With r2SCAN, we obtain for In$_{2}$AlP$_{2}$As [P3m1, no. 156] a calculated electronic band gap of 1.2 eV.